| crystal | space group | case | theory | energy of adsorption E$_{ad}$ of H bound to an anion [eV] |
|---|---|---|---|---|
| Na$_{15}$O$_{20}$W$_4$ | P$\bar{1}$ | (0 1 0) slab, on: anion | r²SCAN+U | -2.41 |
| molybdenum trioxide | Pc | (0 1 0) slab, on: anion | r2SCAN meta-GGA | -0.71 |
| O$_{10}$Sm$_2$Th$_2$U | R$\bar{3}$m | (01$\bar{1}$5) slab, on: anion | r2SCAN meta-GGA | -1.35 |
| γ′-vanadium pentoxide | Pnma | (1 0 0) slab, on: anion | r2SCAN meta-GGA | -0.69 |